## amorphous InGaZnO4 of low density (4.75 g/cm³), O atom (bonded to 2 Ga and 1 Zn; 2.79 Å from the defect) at an O vacancy holding one H (charge +1; as H on metal; the missing O was bonded to 2 In and 1 Ga; nearest metals Ga at 1.7 Å, In at 2.0 Å, In at 2.4 Å, Ga at 3.3 Å and Zn at 3.8 Å)
r2SCAN results
remark: not checked against measurements; a learned potential made the glass; without the cell's charged background, about 0.2 eV higher per unit of positive charge; with the core hole its sign may differ
initial-state O 1s core-level binding energy shift relative to the O average in the defect-free film: 0.37 eV
O 1s binding energy shift in the initial-state approximation, relative to the same atom without the defect: 0.15 eV